Calculated properties

| Compound | Space group | System | Method | Remark | Result |
|---|---|---|---|---|---|
| Mg2Zn3Se4Te | R3m | -3.6% [1-100] uniaxial strain | PBEsol | - | elastic strain energy 6.029 meV/atom; uniaxial stress (tension positive) -2.077 GPa |
| 3R-CuInO2 | - | shear strain of +2.4% between the [11-20] and [1-100] directions | PET-MAD-S 1.6 (machine-learned potential) | - | elastic strain energy 1.174 meV/atom; shearing stress 1.174 GPa |
| YSc2InN4 | Pmmm | +2.25% biaxial (010) strain at constant perpendicular cell length | PET-OMat-S (machine-learned potential) | - | elastic strain energy 15.40 meV/atom; half-trace of the in-plane stress tensor (compression negative) 8.130 GPa |
| RbSc2Cl7 | Cmmm | (001) plane strained biaxially by +3% | LDA | - | elastic strain energy 14.87 meV/atom; half-trace of the in-plane stress tensor (compression negative) 3.031 GPa |
| K2AgIrCl6 | P-3m1 | -0.5% [1-100] uniaxial strain | r2SCAN | - | elastic strain energy 0.054 meV/atom; uniaxial stress (tension positive) -0.124 GPa |
| L10 AuCu | P4/mmm | -2% [100] uniaxial strain | r2SCAN+SOC | doubtful | elastic strain energy 4.339 meV/atom |
| rutile IrO2 | - | +2% [110] uniaxial strain | SevenNet-0 (machine-learned potential) | - | elastic strain energy 3.891 meV/atom; uniaxial stress (tension positive) 5.811 GPa |
| SrBi2O4 | C2/m | +2% [001] uniaxial strain | rVV10 | - | elastic strain energy 0.633 meV/atom; uniaxial stress (tension positive) 0.538 GPa |
| K3InBr4 | I4/mmm | (001) plane strained biaxially by +2.4% | r2SCAN | - | elastic strain energy 5.031 meV/atom; half-trace of the in-plane stress tensor (compression negative) 0.865 GPa |
| L12-ordered CoPt3 | - | (001) plane strained biaxially by -1.5% | PET-OMat-S (machine-learned potential) | - | elastic strain energy 5.572 meV/atom; half-trace of the in-plane stress tensor (compression negative) -4.265 GPa |
| AlBiO3 | C2/m | +1% biaxial strain in the (001) plane | r2SCAN | - | elastic strain energy 1.276 meV/atom; half-trace of the in-plane stress tensor (compression negative) 1.687 GPa |
| Sc2InAlN4 | C2/m | -2.4% [100] uniaxial strain | r2SCAN | - | elastic strain energy 7.936 meV/atom; uniaxial stress (tension positive) -9.368 GPa |
| Cd2SeTe | R3m | -1% [0001] uniaxial strain | bond-order (force field) | - | elastic strain energy 0.556 meV/atom; uniaxial stress (tension positive) -0.584 GPa |
| TlAuI2 | C2/m | +0.5% [001] uniaxial strain | SCAN+rVV10 | - | elastic strain energy 0.037 meV/atom; uniaxial stress (tension positive) 0.072 GPa |
| SnGeO2 | P4mm | (001) plane strained biaxially by -1.5% | r2SCAN+rVV10 | - | elastic strain energy 4.972 meV/atom; half-trace of the in-plane stress tensor (compression negative) -3.585 GPa |
| Co2Fe3 | C2/m | -2.4% biaxial strain in the (001) plane | MEAM (force field) | - | elastic strain energy 17.94 meV/atom; half-trace of the in-plane stress tensor (compression negative) -10.86 GPa |
| AlBN2 | P3m1 | (0001) plane strained biaxially by +1% | LDA | - | elastic strain energy 2.875 meV/atom; half-trace of the in-plane stress tensor (compression negative) 5.654 GPa |
| Ba2La4SO7 | R3m | (0001) plane strained biaxially by +4.5% | PBEsol | - | elastic strain energy 37.16 meV/atom; half-trace of the in-plane stress tensor (compression negative) 5.996 GPa |
| KInCl3 | R3 | +0.5% biaxial strain in the (0001) plane | r2SCAN | - | elastic strain energy 0.124 meV/atom; half-trace of the in-plane stress tensor (compression negative) 0.118 GPa |
| WAlO4 | Cmmm | (001) plane strained biaxially by +1% | PET-OMAD-S (machine-learned potential) | - | elastic strain energy 3.079 meV/atom; half-trace of the in-plane stress tensor (compression negative) 4.840 GPa |
| Ag2SiS3 | Cc | -1% [010] uniaxial strain | r2SCAN | - | elastic strain energy 0.399 meV/atom; uniaxial stress (tension positive) -0.587 GPa |
| Mg2CdHgZn2Te6 | P2 | (001) plane strained biaxially by -2.4% | PBEsol | - | elastic strain energy 8.731 meV/atom; half-trace of the in-plane stress tensor (compression negative) -2.112 GPa |
| Zn4SSe3 | I-42m | +1% uniaxial strain along [001] | r2SCAN+rVV10+SOC | - | elastic strain energy 0.356 meV/atom; uniaxial stress (tension positive) 0.533 GPa |
| Cd6Te5Se | Cm | (010) plane strained biaxially by +0.75% | r2SCAN | - | elastic strain energy 0.753 meV/atom; half-trace of the in-plane stress tensor (compression negative) 0.474 GPa |
| GeSi2 | I-4m2 | +1.2% [001] uniaxial strain | PBEsol | - | elastic strain energy 1.052 meV/atom; uniaxial stress (tension positive) 1.367 GPa |
| Tl2BaSn2Te4 | C2/m | -3% [010] uniaxial strain | MACE-MPA-0 (machine-learned potential) | - | elastic strain energy 3.100 meV/atom; uniaxial stress (tension positive) -0.891 GPa |
| γ-GaSe | R3m | +2.4% uniaxial strain along [1-100], other dimensions held | r2SCAN+D3(BJ) | - | elastic strain energy 4.298 meV/atom; uniaxial stress (tension positive) 2.416 GPa |
| quartz (SiO2) | P3221 | (0001) plane strained biaxially by -1% | non-SCC DFTB (tight binding) | - | elastic strain energy 0.601 meV/atom; half-trace of the in-plane stress tensor (compression negative) -0.798 GPa |
| Li2TeIBr5 | Cm | -2% [100] uniaxial strain | PBEsol+D3(BJ) | - | elastic strain energy 1.389 meV/atom; uniaxial stress (tension positive) -0.816 GPa |
| wurtzite-stannite Cu2CdSiS4 | - | -0.75% [010] uniaxial strain | SevenNet-0 (machine-learned potential) | - | elastic strain energy 0.199 meV/atom; uniaxial stress (tension positive) -0.438 GPa |
| NbSbP2O10 | P4mm | (001) plane strained biaxially by -1.6% | PBEsol | - | elastic strain energy 7.191 meV/atom; half-trace of the in-plane stress tensor (compression negative) -6.253 GPa |
| Ga2AlNP2 | Imm2 | (001) plane strained biaxially by -1% | PBEsol | - | elastic strain energy 1.888 meV/atom; half-trace of the in-plane stress tensor (compression negative) -1.692 GPa |